{"formula": "polar Pca2_1 Hf0.5Zr0.5O2(001) slab between the (110) faces of two aluminum electrodes shorted together", "case": "8-cation-layer film, cation-ordered, fcc Al electrodes strained to the film's lattice, monodomain, sharp interfaces, polarization referenced to the cubic fluorite phase", "xc": "RPBE on r²SCAN+rVV10 geometries", "remark": "the same calculation in r2SCAN+rVV10 missed its lab check; the electrode is strained by up to 6.9%; an electrode reconstructed; includes any change in the interface's bonding", "change in the electron barrier on polarization switching (pointing away from the electrode minus toward it) [eV]": -0.31}
{"formula": "gas-phase reaction Hf(CH3)2Cp2 + Si(OH)(CH3)(OSiH3)2 → Hf(OSi(CH3)(OSiH3)2)(CH3)Cp2 + CH4", "case": "second reactant: a molecular model of a silanol beside a methyl; surface modeled: a low-k organosilicate", "xc": "transition-state theory with Eckart tunneling on ωB97M-V//ωB97X-D3(BJ)", "remark": "not checked against measurements; overstated, as the saddle lies below the reactants", "log10 of the rate constant in cm³ molecule⁻¹ s⁻¹ (100 °C, high-pressure limit)": -19.0, "log10 of the rate constant in cm³ molecule⁻¹ s⁻¹ (200 °C, high-pressure limit)": -18.9, "log10 of the rate constant in cm³ molecule⁻¹ s⁻¹ (300 °C, high-pressure limit)": -18.8, "log10 of the rate constant in cm³ molecule⁻¹ s⁻¹ (400 °C, high-pressure limit)": -18.7}
{"formula": "amorphous InGaZnO4 of low density (5.53 g/cm³)", "case": "O atom (bonded to 2 In and 2 Ga; 3.18 Å from the defect) at an O vacancy holding one H (charge -1; as H on metal; the missing O was bonded to 2 In and 1 Zn; nearest metals In at 2.0 Å, In at 2.1 Å, Zn at 2.7 Å, Zn at 3.5 Å and In at 3.6 Å)", "xc": "r²SCAN", "remark": "such values missed their lab check; a learned potential made the glass; it may ionize in a larger cell; metals trap two of the electrons, and in HSE06 such forms are almost never as stable as charge +1", "quadrupole coupling C_Q of ¹⁷O [MHz]": 1.76, "field-gradient asymmetry η": 0.06}
{"formula": "ordered Hf0.5Zr0.5O2", "sg": "Pc, #7", "case": "complex formed by a C substitutional on O and a vacancy on the O sublattice, polar orthorhombic phase, Hf and Zr in alternate (001) planes, charge +1, spin 1/2, on the O site with 2 Hf and 2 Zr at a mean 2.19 Å and the O site with 2 Hf and 2 Zr at a mean 2.19 Å, about C1 symmetry, nucleus: O with 2 Hf at 2.04 to 2.13 Å and 1 Zr at 2.14 Å, 2.84 Å from the atom with the most spin", "xc": "HSE", "remark": "this charge is never the stable one", "principal ¹⁷O hyperfine value (smallest in size) [MHz]": -3.26, "principal ¹⁷O hyperfine value (middle in size) [MHz]": -3.40, "principal ¹⁷O hyperfine value (largest in size) [MHz]": -20.1, "core-polarization part of the isotropic ¹⁷O hyperfine coupling [MHz]": 4.43}
{"formula": "gaseous SnCl3(acac)", "case": "name: (acetylacetonato)trichlorotin", "xc": "ωB97M-V//ωB97X-D3(BJ)", "C 2p share of the orbital emptied by vertical ionization [%]": 61, "O 2p share of the orbital emptied by vertical ionization [%]": 31, "root-mean-square radius of the orbital emptied by vertical ionization [Å]": 1.8}
{"formula": "an isolated pair of neutral Co and W atoms", "case": "lowest electronic state found, head-on collision, by centre-of-mass energy", "xc": "scalar-relativistic Hartree-Fock", "remark": "not checked against measurements; lacks spin-orbit coupling, which matters here", "distance of closest approach (at 10 eV) [Å]": 1.673, "distance of closest approach (at 30 eV) [Å]": 1.329, "distance of closest approach (at 100 eV) [Å]": 1.061}
{"formula": "an isolated pair of neutral N and W atoms", "case": "lowest electronic state found, relative to the separate atoms", "xc": "scalar-relativistic ωB97M-V", "remark": "not checked against measurements; lacks spin-orbit coupling, which matters here", "interaction energy (0.8 Å apart) [eV]": 134.0, "interaction energy (0.9 Å apart) [eV]": 74.23, "interaction energy (1 Å apart) [eV]": 40.01, "interaction energy (1.1 Å apart) [eV]": 19.99, "interaction energy (1.2 Å apart) [eV]": 8.052, "interaction energy (1.3 Å apart) [eV]": 0.972}
{"formula": "gas-phase DEA reaction SnH3(NH2) + e⁻ → SnH2(NH2) + H⁻", "xc": "r²SCAN-D4//ωB97X-D3(BJ)", "remark": "not checked against measurements", "thermochemical threshold energy at 0 K [eV]": 2.24}
{"formula": "gaseous W(CO)3(N2)⁻", "case": "anion of: tricarbonyl(dinitrogen)tungsten", "xc": "ωB97M-V//ωB97X-D3(BJ)", "ground-state spin multiplicity": 2}
{"formula": "Cu", "sg": "Fm-3m, #225", "case": "Cu-site Pd at the energy barrier top for 1/2[1-10] shear on (110)", "xc": "RPBE on r²SCAN geometries", "remark": "not checked against measurements", "segregation energy (on the site nearest the fault plane, negative if bound) [eV]": 0.085, "segregation energy (on the lowest site near the fault, negative if bound) [eV]": 0.009}
{"formula": "the gas-phase dissociative electron attachment e⁻ + nBuOH → CH3CH2CH2CHOH⁻ + H", "case": "parent molecule: 1-butanol", "xc": "PBE0-D3(BJ)//ωB97X-D3(BJ)", "remark": "not checked against measurements", "thermochemical threshold energy at 0 K [eV]": 4.13}
{"formula": "the reaction cyclo[CCHCH(O)CH2CH2CH]* → cyclo[CCCH2CH2CH(O)CH]* + H* on Ru(0001)", "xc": "rev-vdW-DF2", "remark": "not checked against measurements", "reaction energy (each species adsorbed separately) [eV]": -0.20}
{"formula": "AlEt3 adsorbed on bare α-Al2O3(0001)", "case": "molecular adsorption, coverage 0.73 nm⁻²", "xc": "r²SCAN+rVV10", "remark": "at best metastable, as a reacted form is lower in r2SCAN+rVV10", "deformation energy of the surface [eV]": 1.52, "deformation energy of the adsorbate [eV]": 2.05, "interaction energy of the deformed adsorbate and surface [eV]": -6.55, "nonlocal dispersion term of the adsorption energy [eV]": -0.67}
{"formula": "bilayer of α-In2Se3-type Ga2Se3 (fourfold side up) on α-In2Se3-type Ga2Se3 (fourfold side down) sliding from AbBcA BcAaB to AbBcA CaBbC stacking", "case": "anion positions in capital letters, lowest atomic plane first", "xc": "optB86b-vdW", "remark": "not checked against measurements; sensitive to the choice of valence shells; a change to the β form may be easier than sliding", "sliding barrier (out of AbBcA BcAaB stacking) [meV per unit cell]": 26.85, "sliding barrier per area (out of AbBcA BcAaB stacking) [meV/Å²]": 2.147, "sliding barrier (out of AbBcA CaBbC stacking) [meV per unit cell]": 10.98}
{"formula": "gas-phase dissociative electron attachment e⁻ + VMe4 → VMe3⁻ + CH3", "xc": "r²SCAN-D4//ωB97X-D3(BJ)", "remark": "not checked against measurements", "thermochemical threshold energy at 0 K [eV]": 1.34}
{"formula": "Si-Si bond cleavage in Si(OH)3-SiH2OH (a cluster model of silicon) by F⁻ in aqueous solution", "case": "3 additional explicit water molecules, 1 M etchant, associative mechanism", "xc": "ωB97M-V/C-PCM//B3LYP-D4", "remark": "this method missed its lab check; a lower path may exist", "Gibbs energy barrier at 25 °C (largest rise from the reactants or any minimum reached first) [kJ/mol]": 44.9, "log10 of the Eyring rate per bond in s⁻¹ (25 °C, 1 mol/L of etchant)": 4.9}